Tl4InI5, (010)-oriented film, slab thickness of about 10 Å
functional: N12
ionization energy: 4.7 eV

monoclinic wolframite scandium orthoniobate, iridium at the niobium position, substitution level 1/4
functional: DFT-LDA
total magnetic moment per cell: 2 Bohr magnetons
highest spin moment of any atom: 1.035 Bohr magnetons